{"formula": "hydroxylated wurtzite ZnO(0001) (5.6 bridging OH/nm²)", "case": "O atom (in C3H10NOSn; bonded to H and Sn, and to Zn of the surface) of the adsorbed product of the step O-SnMe(NMe2)2* + H2O → O-SnMe(NMe2)(OH)* + HNMe2 (earlier: SnMe(NMe2)3 binds at O-H and loses NMe2 as HNMe2), coverage 0.92 per nm²", "xc": "HSE06 ΔSCF on r2SCAN+rVV10 geometries", "remark": "not checked against measurements; the slab has an unscreened polarization field; the product may have lower forms", "core-level O 1s binding-energy shift (relative to O bonded to 2 H in gaseous H2O) [eV]": -5.31}
{"formula": "V_N defect in the interface region of Al₂SiO₅ on GaN(0001)", "case": "6.1 Å into the GaN from interface 2, the N face, (000-1), of GaN against Al2SiO5, at a site bonded to 4 Ga", "xc": "HSE06", "remark": "one site in one model", "net spin moment (charge state +2) [μB]": 1, "shortest distance across the vacancy, Ga-Ga (charge state +2) [Å]": 3.42, "largest Hirshfeld spin of one atom, on Ga (charge state +2) [μB]": 0.18}
{"formula": "the gas-phase dissociative ionization e⁻ + ZrCl2(NMe2) → ZrCl2 + NMe2⁺ (rearranged) + 2 e⁻", "xc": "B2GP-PLYP-D3(BJ)//ωB97X-D3(BJ)", "remark": "not checked against measurements", "thermochemical threshold energy at 0 K [eV]": 9.96}
{"formula": "amorphous InGaZnO4", "case": "reaction In-O + H2 → In-H + H-O of one molecule with one In-O bond, at one 2.26 Å bond picked as typical, with the attacked In bonded to 6 O, and the leaving O to 2 Zn and 2 In at angles of 90°, 99° and 132° to the bond, at the transition state", "xc": "r2SCAN+rVV10", "remark": "a learned potential made the glass; reducing the cations instead may be far more favourable", "Bader charge of the attacked In [e]": 1.90, "Bader charge of the leaving O [e]": -1.24, "Bader charge of the molecule's attacking H [e]": -0.30, "Bader charge of the transferred H [e]": 0.29}
{"formula": "HfZrO4", "sg": "Pc", "case": "W on Hf's site next to a vacancy of O, polar orthorhombic phase, Hf and Zr in alternate (001) planes, charge +1, spin 1/2, on the O site with 2 Hf and 2 Zr at a mean 2.19 Å, about C1 symmetry, nucleus: W with 6 O at 1.94 to 2.16 Å, part of the defect and with the most spin", "xc": "DD-PBE0 on HSE06 geometries", "net spin on the atom (in its Voronoi cell) [electrons]": 0.816}
{"formula": "Ge(111), with one H on each top Ge atom, after replacing 2.4 H per nm² by Br", "case": "1.25 nm² cell", "xc": "rev-vdW-DF2//r2SCAN+rVV10", "remark": "r2SCAN+rVV10 missed its lab check on level shifts", "shift of the vacuum level from the unmodified surface (against the potential deep in the slab) [eV]": 0.71}
{"formula": "NiAl", "sg": "Pm-3m, #221", "case": "solute Bi atoms, rich limits set by the pure elements or spontaneous vacancies, ignoring other compounds", "xc": "PBEsol on r2SCAN geometries", "remark": "the same calculation in r2SCAN missed its lab check; this route is in doubt", "equilibrium activation energy of diffusion by Al vacancies, from its most stable site (Ni-rich) [eV]": 2.40, "equilibrium activation energy of diffusion by Al vacancies, from its most stable site (Al-rich) [eV]": 3.52}
{"formula": "Si", "case": "S_Si-Bi_Si associate, in its lowest form at each charge", "xc": "HSE06", "transition level above the valence band top at a hydrostatic volume change of -1.5% (+1/0) [eV]": 1.021, "transition level above the valence band top at a hydrostatic volume change of +1.5% (+1/0) [eV]": 1.038, "transition level above the valence band top at -2% biaxial strain in the (001) plane in the most favourable orientation (+1/0) [eV]": 0.834, "transition level above the valence band top at -1% strain under uniaxial stress along [110] in the most favourable orientation (+1/0) [eV]": 0.950, "transition level above the valence band top at +1% strain under uniaxial stress along [110] in the most favourable orientation (+1/0) [eV]": 1.005}
{"formula": "(101) face of α-cristobalite (SiO₂) bearing 4.9 single silanols (≡Si–OH) per square nanometre", "case": "reaction La-O-H* + SiH(NMe2)3 → La-O-SiH(NMe2)2* + HNMe2 (next cycle's ligand exchange; following O-H* + LaCp3 → O-La(C5H5)2* + CpH and then O-La(C5H5)2* + H2O → O-La(C5H5)(OH)* + CpH and then O-La(C5H5)(OH)* + H2O → O-La(OH)2* + CpH; the grafted La is bonded to two O and two OH of the surface), 1.63 nm² cell", "xc": "RPBE//r2SCAN+rVV10", "remark": "r2SCAN+rVV10 missed its lab check on barriers; a higher saddle may lie on the way; the reference surface relaxed to a lower form; the starting fragment isn't quite the equation's", "activation barrier (from the adsorbed state) [eV]": 0.48, "transition-state energy (relative to the separated reactants) [eV]": 0.54}
{"formula": "polar Pca2_1 Hf₀.₅Zr₀.₅O₂(001) slab between the (110) faces of two molybdenum electrodes shorted together", "case": "8 cation planes thick, ordered alloy, bcc Mo strained to fit the film, abrupt single-domain model, polarization counted from cubic fluorite, polarized from bottom to top, with one O vacancy between cation planes 7 and 8 from the bottom, on a site that is threefold in the bulk, one per 79 Å², neutral cell, planes counted from the interface that the polarization points away from", "xc": "r2SCAN+rVV10", "remark": "not checked against measurements", "mean cation Bader charge in cation plane 1 [e]": 2.44, "mean cation Bader charge in cation plane 2 [e]": 2.67, "mean cation Bader charge in cation plane 3 [e]": 2.67, "mean cation Bader charge in cation plane 4 [e]": 2.67, "mean cation Bader charge in cation plane 5 [e]": 2.67, "mean cation Bader charge in cation plane 6 [e]": 2.67}
{"formula": "complex formation step Au(NO₃)(H₂O) + NO₃⁻ ⇄ Au(NO₃)₂⁻ + H₂O in aqueous medium", "case": "ligand, in any protonation state: nitrate", "xc": "ωB97M-V/SMD//B3LYP-D4 with 12 explicit outer waters", "remark": "this method missed its lab check; the method's mean absolute error on like measurements is 2.5 log units", "log10 of the binding constant at 25 °C": -3.2, "standard Gibbs energy of reaction at 25 °C [kJ/mol]": 18.1}
{"formula": "(001)-oriented tetragonal SrTiO₃ with a clean SrO-terminated surface", "case": "etch step SF4(g) → F (on 2 Sr) + F (on 3 Sr and 1 Ti) + SF2 (on 2 O and 2 Sr), with the surface's Ti-O, Sr-O and Sr-O parted (SF4 breaking its S-F bond), 1.21 nm² cell", "xc": "RPBE//r2SCAN+rVV10", "remark": "not checked against measurements; the path starts from an adduct; the saddle covers only a later part of the step; the saddle covers only part of the step", "reverse barrier [eV]": 2.01}